Ca4AlGa3As4O4 [Cm] by HSE06 → mean Al NN distance 1.751 Å, mean Ga NN distance 1.866 Å
Al2Ga4N2P3As [P1] by r2SCAN → mean Al NN distance 2.110 Å
Al6N2P3As [Cm] by r2SCAN → mean Al NN distance 2.028 Å